Calculated properties

ordered Hf₀.₅Zr₀.₅O₂ (space group No. 65) | PET-MAD-S 1.6 (machine-learned potential) | energy relative to the Pc phase: 34.38 meV atom⁻¹